Computed values

Task: estimate the transition-state theory on r2SCAN+rVV10 result for the reaction WF6 → WF5* + F* at a full inhibitor layer of aniline (bound by aniline → C6H6N* + ½ H2; 2.7 per nm²) on bare (110) face of tungsten (1.48 nm² supercell, gas pressure 10 Pa) (remark: not checked against measurements; from a constrained structure, not a true saddle; the adsorbed precursor is ionized, so this holds only at about one per cell; the inhibitors move aside, over an unknown barrier; the product can fall back, so it assumes a further step that takes 1 s; the top may be a constrained point on the way into the layer; with estimated vibrations).
Answer: log₁₀ of the net reaction rate per surface site (s⁻¹) at 250 °C, side reactions ignored -4.7, log₁₀ of the net reaction rate per surface site (s⁻¹) at 400 °C, side reactions ignored -6.5 and log₁₀ of the net reaction rate per surface site (s⁻¹) at 550 °C, side reactions ignored -7.6

Q: What does r2SCAN+rVV10 give for GaCl3 adsorbed on a full inhibitor layer of (dimethylamino)trimethylsilane (bound by SiMe3(NMe2) + H* → SiC3H9* + C2H7N; 2.5 per nm²) on OH-terminated amorphous HfO2 (6.7 OH nm⁻²) (A = 1.19 nm² per cell) (remark: one patch of a glass that a learned potential made)?
A: The closest approach of the molecule's Cl to any surface Hf atom is 3.01 Å, the closest approach of the molecule's Ga to any surface O atom is 1.89 Å, the vertical distance of the precursor's Ga above the undisturbed layer's highest heavy atom is -2.9 Å and the net Bader charge of the adsorbed molecule is -0.13 e.

Q: What does optB88-vdW//r2SCAN+rVV10 give for the reaction HfCp(NMe2)3 → C11H22HfN3* + H* (by C-H scission; HfCp(NMe2)3 = (cyclopentadienyl)tris(dimethylamido)hafnium) at a full inhibitor layer of butyltrihydroxysilane (bound by Si(nBu)(OH)3 → SiC4H11O3* + ½ H2; 5.1 per nm²) on bare (0001) face of ruthenium (A = 1.57 nm² per cell) (remark: not checked against measurements; from a constrained structure, not a true saddle)?
A: The ETS relative to the separated reactants is 6.07 eV, the ΔE‡ (from the adsorbed state) is 7.02 eV and the ΔE‡ shift of the TS level by the inhibitor (inhibited − uninhibited, best site on each) is 8.25 eV.

Q: What does transition-state theory on optB88-vdW//r2SCAN+rVV10 give for the reaction C4H9S* → C4H9* + S* at a full inhibitor layer of butanethiol (bound by BuSH → C4H9S* + ½ H2; 6.1 per nm²) on bare Co(0001) (1.47 nm² cell) (remark: r2SCAN+rVV10 missed its lab check on layers' densities and losses; other bonds change too; the product can fall back, so it assumes a further step that takes 1 s; the products may lie far above their lowest places; with estimated vibrations)?
A: The log₁₀ of the net reaction rate per surface site (s⁻¹) at 150 °C, side reactions ignored is -9.2 and the log₁₀ of the net reaction rate per surface site (s⁻¹) at 250 °C, side reactions ignored is -7.5.

Q: What does optB88-vdW//r2SCAN+rVV10 give for the reaction O-H* + SiMe2Cl2 → O-SiMe2Cl* + HCl (SiMe2Cl2 = dichlorodimethylsilane) on OH-terminated amorphous Al2O3 (7.2 OH nm⁻²) (A = 1.11 nm² per cell) (remark: r2SCAN+rVV10 missed its lab check on barriers; a lower path may exist; an adduct forms first, over the path's highest saddle; one patch of a glass that a learned potential made; the slab has a lower form)?
A: The transition-state energy (relative to the separated reactants, after an earlier step) is -0.97 eV and the transition-state energy of an earlier step on adsorption (relative to the separated reactants) is -0.34 eV.

Q: What does optB88-vdW//r2SCAN+rVV10 give for the reaction O-H* + Ru(EtCp)2 → O-Ru(EtCp)* + EtCpH (Ru(EtCp)2 = bis(ethylcyclopentadienyl)ruthenium) at a full inhibitor layer of 3-hexyne (bound by hexyne + H* → C6H11*; 2.7 per nm²), less one molecule per cell, on amorphous WO3 with 4.1 × 10¹⁴ OH/cm² (model of W native oxide) (A = 1.46 nm² per cell) (remark: not checked against measurements; one patch of a glass that a learned potential made)?
A: The reaction energy with the products still adsorbed, referenced to the separated reactants is 0.65 eV.

Q: What does transition-state theory on optB88-vdW//r2SCAN+rVV10 give for RuO4 adsorbed on a full inhibitor layer of (dimethylamino)dimethyl(octyl)silane (bound by SiMe2(nOct)(NMe2) + H* → SiC10H23* + C2H7N; 2.8 per nm²), less one molecule per cell, on OH-terminated amorphous SiO2 (4.1 OH nm⁻²) (A = 1.45 nm² per cell) (remark: not checked against measurements; a better pose may have been missed; one patch of a glass that a learned potential made; the reference layer relaxed to a lower form; the slab has a lower form; with estimated vibrations)?
A: The kB T² d ln k_des/dT for molecular desorption at 250 °C is 0.45 eV, the log10 of the first-order rate constant for molecular desorption in s⁻¹ at 150 °C is 10.0, the log10 of the first-order rate constant for molecular desorption in s⁻¹ at 250 °C is 11.0 and the log10 of the first-order rate constant for molecular desorption in s⁻¹ at 350 °C is 11.7.

Task: estimate the transition-state theory on r2SCAN+rVV10 result for the reaction C4H10O3P* + H2O → BuPO3H2 + OH* at a full inhibitor layer of butylphosphonic acid (bound by BuPO3H2 → PC4H10O3* + ½ H2; 5.6 per nm²) on clean TiN (100) facet (1.78 nm² supercell, gas pressure 10 Pa) (remark: this method missed its lab check on layers' densities and losses).
Answer: Ea,des of the gaseous product at 250 °C (Arrhenius) 1.01 eV, log10 of the product desorption prefactor in s⁻¹ (250 °C) 22.2 and lg(k_des/s⁻¹) for gaseous product desorption, T = 250 °C 12.4

Q: What does optB88-vdW//r2SCAN+rVV10 give for the reaction AlEt3 → C6H14Al* + H* (by C-H scission; AlEt3 = triethylaluminium) at a full inhibitor layer of butanethiol (bound by BuSH → C4H9S* + ½ H2; 6.1 per nm²) on bare (111) face of copper (A = 1.48 nm² per cell) (remark: not checked against measurements; a surface atom is drawn up, over an unknown barrier; from a constrained structure, not a true saddle)?
A: The ETS relative to the separated reactants is 2.28 eV, the ΔE‡ (from the adsorbed state) is 2.97 eV and the ΔE‡ shift of the TS level by the inhibitor (inhibited − uninhibited, best site on each) is 2.45 eV.

Q: What does HSE06-D3(BJ)//r2SCAN+rVV10 give for the reaction Ru(chd)(C6H5)* + H2 → Ru(C6H5)(H2)* + chd (with the co-reactant's H-H bond parted) on Cu2O(100) with 5.6 bridging OH per nm² (a model of copper's native oxide), carrying the product of Ru(C6H6)(chd) → C12H13Ru* + H* (by C-H scission, and then H2O leaves to the gas, taking the surface's OH with it) (A = 1.43 nm² per cell) (remark: not checked against measurements; the precursor's own reaction is doubtful)?
A: The reaction energy with the products still adsorbed, referenced to the separated reactants is 0.41 eV, the E(separated products) − E(separated reactants) is 1.26 eV and the gaseous product desorption energy is 0.86 eV.

Q: What does transition-state theory on rev-vdW-DF2//r2SCAN+rVV10 give for the reaction O-[C3H9Si]* + HfCl4 → O-HfCl3* + [C3H9Si]Cl at a full inhibitor layer of (dimethylamino)trimethylsilane (bound by SiMe3(NMe2) + H* → SiC3H9* + C2H7N; 2.3 per nm²) on hydroxylated rutile SnO2 (110) slab with 4.7 terminal OH/nm² and 4.7 bridging OH/nm² (1.29 nm² supercell, gas pressure 10 Pa) (remark: not checked against measurements; from a constrained structure, not a true saddle; sensitive to the slab's thickness; the top may be a constrained point on the way into the layer; with estimated vibrations)?
A: The log₁₀ of the net reaction rate per surface site (s⁻¹) at 150 °C, side reactions ignored is -16.2, the log₁₀ of the net reaction rate per surface site (s⁻¹) at 250 °C, side reactions ignored is -13.3 and the log₁₀ of the net reaction rate per surface site (s⁻¹) at 350 °C, side reactions ignored is -11.3.